DFT results

Task: estimate the r²SCAN on r²SCAN+rVV10 geometries result for a C atom (in C8H24N4Ta; bonded to 3 H and N; one of 8 alike) of reacted Ta(NMe2)5 (split into C8H24N4Ta (on O) and C2H6N (on Si)) on dried amorphous SiO₂ substrate with exposed, strained silicon sites and 1.4 × 10¹⁴ free OH groups per cm² (coverage 0.69 per nm²) (remark: one small patch, and a learned potential made the glass; the surface is metastable, as it has a lower form; other products may be lower).
Answer: Bader charge of C (ground state) 0.35 e, Bader charge of C (with the core hole, counting its charge) -0.77 e, adsorbate's gain of Bader electrons with the core hole (which overstates the charge transfer) 0.09 and range of the initial-state C 1s shifts over the like atoms (highest less lowest) 0.74 eV

Task: estimate the ωB97M-V//ωB97X-D3(BJ) result for the gas-phase dissociative electron attachment e⁻ + HfI(NMe2)2 → HfI(NMe2)⁻ + NMe2 (remark: not checked against measurements).
Answer: thermochemical threshold energy at 0 K 3.13 eV

Q: What does r²SCAN ΔSCF give for the W_Ga defect in beta-gallium sesquioxide (charge +3, on the Ga site with 6 O at 1.94 to 2.07 Å, atom: Ga with 6 O at 1.89 to 2.24 Å, 3.2 Å from the defect) (remark: such values missed their lab check, which had only other elements)?
A: The core-level Ga 2p binding-energy shift (relative to the same site in the perfect crystal) is 1.40 eV, the core-level Ga 2p binding-energy shift (relative to the mean over Ga's sites in the perfect crystal) is 1.36 eV, the initial-state part of the Ga 2p shift (relative to the same site in the perfect crystal) is 1.47 eV and the final-state (screening) part of the Ga 2p shift (relative to the same site in the perfect crystal) is -0.07 eV.

Q: What does PBE0-D3(BJ)//ωB97X-D3(BJ) give for the gas-phase ion-pair dissociation e⁻ + RuOBr₄ → RuOBr₃⁺ + Br⁻ + e⁻ (remark: not checked against measurements)?
A: The thermochemical threshold energy at 0 K is 7.03 eV.

Task: estimate the DFT (PBEsol) result for Hf₀.₅Zr₀.₅O₂ with the monoclinic P21/c structure, Ga acceptors on 12.5% of the cation sublattice, O-site vacancies (3.12%) providing charge compensation (clamped to the polar phase's (111) plane at 0% biaxial strain, in its own lowest orientation, one quasi-random Hf14Zr14Ga4O62 cell) (remark: not checked against measurements; the monoclinic phase is strongly distorted).
Answer: shortest edge of the pseudocubic cell 5.059 Å, middle edge of the pseudocubic cell 5.141 Å and longest edge of the pseudocubic cell 5.371 Å

Task: estimate the DFT (PBEsol) result for the Σ7 (111) twist grain boundary in rock-salt TiN (remark: not checked against measurements).
Answer: work of separation 4.65 J/m²

Task: estimate the r²SCAN+rVV10 result for an inhibitor layer of trichloro(propyl)silane (bound by Si(nPr)Cl3 + H* → SiC3H7Cl2* + HCl) on a-HfO₂ with a surface OH coverage of 6.7 per nm² (1.19 nm² cell, 0.8 molecules per nm²) (remark: one patch of a glass that a learned potential made).
Answer: highest occupied level of the slab (relative to vacuum) -6.43 eV and lowest unoccupied level of the slab (relative to vacuum) -2.13 eV

Q: What does DFT (PBEsol) give for Ruddlesden-Popper-type Ba₃Ti₂O₇ ((001) film at 0% biaxial strain, space group Fmm2, the ideal Ruddlesden-Popper cell's axes a ≤ b, single domain at 0 K and fixed strain) (remark: the same calculation in r2SCAN+rVV10 missed its lab check; functionals disagree on how polar it is; the cell is polar, so this may be a frozen ferroelectric's response)?
A: The lowest principal static permittivity is 28.7, the middle principal static permittivity is 55.3 and the highest principal static permittivity is 88.6.

Task: estimate the LAK on r²SCAN geometries result for an O atom (bonded to 1 In, 1 Ga and 1 Zn; to 1 In and 1 Ga without the defect; 2.62 Å from the defect) at an O vacancy holding two H (charge 0; as two H on metals; the missing O was bonded to 2 In, 1 Ga and 1 Zn; nearest metals Ga at 1.7 Å, Zn at 2.0 Å, In at 2.2 Å, In at 2.6 Å and Zn at 3.3 Å) in amorphous InGaZnO₄ quenched at 3 K/ps (remark: such values missed their lab check; a learned potential made the glass).
Answer: quadrupole coupling C_Q of ¹⁷O 3.65 MHz

Task: estimate the r²SCAN + T-matrix and Boltzmann transport result for the As_Al defect in alpha-aluminum(III) oxide (charge -2, As relaxed off the site, no free-carrier scattering, 1e20 defects/cm³, averaged over directions) (remark: this method missed its lab check on dopants that give free carriers; the defect's scattering is probably a little low).
Answer: lattice thermal conductivity at 300 K (free paths limited by boundaries to 20 nm) 9.62 W/(m K), lattice thermal conductivity at 300 K (free paths limited by boundaries to 100 nm) 14.3 W/(m K) and lattice thermal conductivity at 300 K (free paths limited by boundaries to 1000 nm) 20.7 W/(m K)

Q: What does B2GP-PLYP-D3(BJ)//ωB97X-D3(BJ) give for gaseous CHBr (name: bromomethylene) (remark: a ground state's spin is unsure)?
A: The electronic energy of the triplet relative to the singlet is 0.11 eV.

Task: estimate the DD-r²SCAN result for the Hf_Zn defect in zinc monoxide (in its lowest form at each charge) (remark: not checked against measurements).
Answer: lowest principal value of the elastic dipole (positive if it expands the crystal) (charge +2, Fermi level at the valence band top) 7.7 eV, middle principal value of the elastic dipole (positive if it expands the crystal) (charge +2, Fermi level at the valence band top) 13.8 eV and highest principal value of the elastic dipole (positive if it expands the crystal) (charge +2, Fermi level at the valence band top) 13.8 eV

Task: estimate the scalar-relativistic MP2 result for the H + Ne system (two neutral atoms in free space) (lowest electronic state found, relative to the separate atoms) (remark: not checked against measurements).
Answer: interaction energy (0.6 Å apart) 14.07 eV, interaction energy (0.7 Å apart) 8.869 eV, interaction energy (0.8 Å apart) 6.260 eV, interaction energy (0.9 Å apart) 4.723 eV, interaction energy (1 Å apart) 3.627 eV and interaction energy (1.1 Å apart) 2.767 eV

Task: estimate the DFT (PBEsol) result for Pca2₁ ZrO₂ with 6.25% Lu on cation sites, compensated by vacancies on 1.56% of O sites ((111) film at 0% biaxial strain, one quasi-random Zr30Lu2O63 cell, single domain, axis 1 the long one and 3 along the polarization as counted from fluorite) (remark: not checked against measurements).
Answer: piezoelectric constant e33 -1.26 C/m², piezoelectric constant e31 -1.15 C/m², piezoelectric constant e32 -1.58 C/m², piezoelectric constant e15 -0.18 C/m² and piezoelectric constant e24 0.77 C/m²

Task: estimate the HSE06 on r²SCAN geometries result for the metal with the most spin at an O vacancy (charge +1) in a-In–Ga–Zn–O with cation ratio In:Ga:Zn = 2:1:1 (remark: not checked against measurements; a learned potential made the glass; this method's Ga and In couplings were 30 to 70% too small in two measured radicals; the isotropic part lacks core polarization; such forms are almost never the stable ones; most sites may ionize in a larger cell).
Answer: isotropic ¹¹⁵In hyperfine coupling (mean over 17 sites where that is In) 2614 MHz, isotropic ¹¹⁵In hyperfine coupling (lowest of 17 sites where that is In) 1409 MHz, isotropic ¹¹⁵In hyperfine coupling (highest of 17 sites where that is In) 4307 MHz, scatter (1σ) of the isotropic ¹¹⁵In hyperfine coupling (over 17 sites where that is In) 1020 MHz, isotropic ¹¹⁵In hyperfine coupling (mean over the 10 sites where it's bonded to 4 O) 2962 MHz and isotropic ¹¹⁵In hyperfine coupling (mean over the 7 sites where it's bonded to 5 O) 2116 MHz

Task: estimate the PBE0-D3(BJ)//ωB97X-D3(BJ) result for the gas-phase ion-pair formation e⁻ + Se(SiMe3)Cl → SeCl⁻ + SiMe3⁺ + e⁻ (remark: not checked against measurements).
Answer: thermochemical threshold energy at 0 K 7.20 eV